At the PBE+D3(BJ) level, a neutral Al vacancy (site 3 of 3) in Al6P5N (P31m, trigonal) (36-atom cell, from the pure elements) (remark: doubtful: it includes the strain energy of another functional's geometry) shows an energy of formation of 4.56 eV.

At the PET-OMAD-S (machine-learned potential) level, a neutral Si vacancy (site 1 of 2) in Pd6Si2Ge (P3, trigonal) (27-atom cell, from the pure elements) shows an energy of formation of 2.67 eV.

According to revPBE+D3(BJ), a neutral Ge-on-Si antisite (site 4 of 9) in Si9Ge3N16 (P1) (28-atom cell, from the pure elements) (remark: doubtful: it includes the strain energy of another functional's geometry) has an energy of formation of 2.55 eV.

At the PET-OMat-S (machine-learned potential) level, neutral antisite In on the Al sublattice (site 1 of 2) in ordered In0.2Ga0.4Al0.4Sb (Cm, monoclinic) (30-atom cell, from the pure elements) shows an energy of formation of 0.10 eV.

At the r²SCAN level, a neutral As vacancy in Sb3AsSe3 (R3m) (28-atom cell, from the pure elements) (remark: doubtful: it includes the strain energy of another functional's geometry) shows an energy of formation of 1.83 eV.

According to MACE-MPA-0 (machine-learned potential), a neutral B vacancy in boron nitride (Fmm2, orthorhombic) (24-atom cell, N-rich) (remark: doubtful: it includes the strain energy of another functional's geometry) has an energy of formation of 4.40 eV.

At the GGA-PBE level, a neutral N vacancy (site 3 of 5) in Ga4Al2N5P (P3m1, trigonal) (36-atom cell, from the pure elements) (remark: doubtful: it includes the strain energy of another functional's geometry) shows an energy of formation of 2.86 eV.

At the r2SCAN+D3(BJ) level, a neutral O vacancy (next to 3 Mg and 1 Zn) in MgCdZnO3 (P3m1, trigonal) (36-atom cell, from the pure elements) (remark: doubtful: it includes the strain energy of another functional's geometry) shows an energy of formation of 5.69 eV.

According to GGA-PBE, a neutral Ge interstitial in thortveitite-type In2Ge2O7 (C2/m) (33-atom cell, from the pure elements) has an energy of formation of 2.87 eV.

According to GGA-PBEsol, a neutral Ta vacancy (site 1 of 2) in TiWTaC3 (Pm) (24-atom cell, from the pure elements) (remark: doubtful: it includes the strain energy of another functional's geometry) has an energy of formation of 5.08 eV.

At the GGA-PBEsol level, a neutral Mn vacancy (next to 4 Co and 4 Fe) in Fe2CoMn2 (I4mm) (25-atom cell, from the pure elements) shows an energy of formation of 2.22 eV.

At the LDA level, a neutral Cl vacancy (5-fold site) in Rb3Cr2Cl9 (P63/mmc, hexagonal) (28-atom cell, from the pure elements) (remark: doubtful: it includes the strain energy of another functional's geometry) shows an energy of formation of 2.71 eV.